First-principles data

orthorhombic AlTaO4 (aluminum tantalate) [Pbcn], interstitial Fe atom (Fe_{i})
functional: r2SCAN, against HSE06's band edges
defect's donor level, below the conduction-band bottom: 1.09 eV
defect's deepest level, from the nearer band edge: 2.20 eV

tetragonal BaSr3Ti4O12 [I4mm], substitutional Al on the Ti site (Al_{Ti})
functional: r2SCAN, against HSE06's band edges
defect's donor level, below the conduction-band bottom: 2.83 eV
defect's deepest level, from the nearer band edge: 0.51 eV
defect's acceptor level, above the valence-band top: 0.51 eV
defect's classical barrier to capture: 0.94 eV
peak energy of the acceptor's emission: 1.94 eV

monoclinic In2Se5 [C2/m], substitutional vanadium on the Se site
functional: r2SCAN+rVV10, against HSE06's band edges
defect's donor level, below the conduction-band bottom: 0.63 eV
defect's acceptor level, above the valence-band top: 1.49 eV
defect's deepest level, from the nearer band edge: 0.63 eV

orthorhombic AgHg2BS4 [Pmn2_1], substitutional Cu on the Hg site (Cu_{Hg})
functional: r2SCAN, against HSE06's band edges
defect's donor level, below the conduction-band bottom: 1.37 eV
defect's acceptor level, above the valence-band top: 0.67 eV
defect's deepest level, from the nearer band edge: 0.67 eV

rhombohedral Sr3MoO6 [R-3], substitutional Ca on the Sr site (Ca_{Sr})
functional: r2SCAN, against HSE06's band edges
defect's donor level, below the conduction-band bottom: 2.86 eV

orthorhombic Sr5Ge2N6 [P2_12_12_1], substitutional Na on the Sr site (Na_{Sr})
functional: r2SCAN, against HSE06's band edges
defect's donor level, below the conduction-band bottom: 2.14 eV
defect's deepest level, from the nearer band edge: 0.61 eV
dopant acceptor level above the valence-band top: 0.61 eV

tetragonal Ag2BeSiS4 [I-4], interstitial Cl atom (Cl_{i})
functional: r2SCAN, against HSE06's band edges
defect's donor level, below the conduction-band bottom: 2.13 eV
defect's acceptor level, above the valence-band top: 1.25 eV
defect's deepest level, from the nearer band edge: 1.25 eV

zinc-blende InAs [F-43m], interstitial N
functional: r2SCAN+rVV10, against HSE06's band edges
defect's donor level, below the conduction-band bottom: 0.28 eV
defect's deepest level, from the nearer band edge: 0.14 eV

orthorhombic Zr3O3N2 [Cmcm], interstitial Zn atom (Zn_{i})
functional: r2SCAN, against HSE06's band edges
defect's donor level, below the conduction-band bottom: 1.45 eV
defect's deepest level, from the nearer band edge: 1.45 eV

α-aluminum oxide, substitutional Co on the Al site (Co_{Al})
functional: r2SCAN, against HSE06's band edges
defect's donor level, below the conduction-band bottom: 6.48 eV
defect's acceptor level, above the valence-band top: 3.99 eV
defect's deepest level, from the nearer band edge: 3.99 eV
peak of the defect's emission: 5.60 eV
defect's classical barrier to capture: 8.85 eV

triclinic BaTi6O13 (barium hexatitanate) [P-1], substitutional Al on the Ti site (Al_{Ti})
functional: r2SCAN, against HSE06's band edges
defect's donor level, below the conduction-band bottom: 3.01 eV
defect's deepest level, from the nearer band edge: 1.30 eV
dopant acceptor level above the valence-band top: 1.30 eV

Al4SnO7 [Pmn21], Tl on Sn's site
functional: r2SCAN, against HSE06's band edges
defect's donor level, below the conduction-band bottom: 4.47 eV
defect's acceptor level, above the valence-band top: 0.95 eV
defect's deepest level, from the nearer band edge: 0.95 eV

MgBeSi2P4 [I-4], Sn on P's site
functional: r2SCAN, against HSE06's band edges
defect's donor level, below the conduction-band bottom: 0.97 eV
defect's acceptor level, above the valence-band top: 1.59 eV
defect's deepest level, from the nearer band edge: 0.97 eV
peak of the defect's emission: 1.34 eV
defect's classical barrier to capture: 1.76 eV

realgar (tetraarsenic tetrasulfide) [P2_1/c], substitutional Ge on the S site (Ge_{S})
functional: r2SCAN+rVV10, against HSE06's band edges
defect's donor level, below the conduction-band bottom: 1.76 eV
defect's acceptor level, above the valence-band top: 2.19 eV
defect's deepest level, from the nearer band edge: 0.78 eV

BaTi5O11 [P21/c], Al on Ti's site
functional: r2SCAN, against HSE06's band edges
defect's donor level, below the conduction-band bottom: 3.19 eV
defect's acceptor level, above the valence-band top: 1.10 eV
defect's deepest level, from the nearer band edge: 1.10 eV

hexagonal gallium(III) sulfide, substitutional As on the S site (As_{S})
functional: r2SCAN, against HSE06's band edges
defect's donor level, below the conduction-band bottom: 1.92 eV
defect's acceptor level, above the valence-band top: 2.08 eV
defect's deepest level, from the nearer band edge: 1.01 eV

rhombohedral arsenic tritelluride, interstitial Co atom (Co_{i})
functional: r2SCAN+rVV10, against HSE06's band edges
remark: relaxed again to a volume 9% larger than its try's
defect's donor level, below the conduction-band bottom: 0.34 eV
defect's acceptor level, above the valence-band top: 0.33 eV
defect's deepest level, from the nearer band edge: 0.19 eV

triclinic Bi7Ta3O18 [P1], interstitial Li atom (Li_{i})
functional: r2SCAN, against HSE06's band edges
defect's donor level, below the conduction-band bottom: 0.63 eV
defect's acceptor level, above the valence-band top: 3.08 eV
defect's deepest level, from the nearer band edge: 0.63 eV

tetragonal Mg2SeS [P-4m2], interstitial O atom (O_{i})
functional: r2SCAN, against HSE06's band edges
defect's donor level, below the conduction-band bottom: 3.22 eV
defect's deepest level, from the nearer band edge: 1.90 eV

tetragonal HgCdTe2 [P-4m2], interstitial P atom (P_{i})
functional: r2SCAN+rVV10, against HSE06's band edges
defect's donor level, below the conduction-band bottom: 0.27 eV
defect's deepest level, from the nearer band edge: 0.34 eV

monoclinic BeGeAsP [Cc], substitutional Os on the Ge site (Os_{Ge})
functional: r2SCAN, against HSE06's band edges
defect's donor level, below the conduction-band bottom: 1.36 eV
defect's acceptor level, above the valence-band top: 1.35 eV
defect's deepest level, from the nearer band edge: 0.04 eV

HfTi3O8 [P2/c], Cu on Ti's site
functional: r2SCAN, against HSE06's band edges
defect's donor level, below the conduction-band bottom: 3.80 eV
defect's acceptor level, above the valence-band top: 0.99 eV
defect's deepest level, from the nearer band edge: 2.10 eV

monoclinic wolframite scandium niobate, substitutional Sn on the Sc site (Sn_{Sc})
functional: r2SCAN, against HSE06's band edges
defect's donor level, below the conduction-band bottom: 0.80 eV
defect's acceptor level, above the valence-band top: 4.33 eV
defect's deepest level, from the nearer band edge: 0.80 eV

orthorhombic CaZrO3 [Pnma], interstitial Cl
functional: r2SCAN, against HSE06's band edges
defect's donor level, below the conduction-band bottom: 3.45 eV
defect's acceptor level, above the valence-band top: 2.20 eV
defect's deepest level, from the nearer band edge: 2.20 eV